First-principles data

[r²SCAN] Rh3SrSi7 in R-3c: Bader volume averaged over Sr sites = 15.2 Å³, Bader volume averaged over Rh sites = 18.8 Å³, Bader volume averaged over Si sites = 14.2 Å³
[r²SCAN] Ga3In8Ag2 in Cmmm: Bader volume averaged over Ag sites = 22.6 Å³, Bader volume averaged over In sites = 25.5 Å³, Bader volume averaged over Ga sites = 21.0 Å³